First-principles data

| Compound | Case | Functional | Remark | Shortest interfacial S-Ir bond, adsorbate S to substrate Ir [Å] | Largest Δr(S–F) upon adsorption [Å] |
|---|---|---|---|---|---|
| SF4 adsorption complex on clean Ir(111) | intact molecule, surface coverage 0.98 nm^-2 | r2SCAN+rVV10 | at best metastable, as a reacted form is lower in r2SCAN+rVV10 | 2.18 | 0.010 |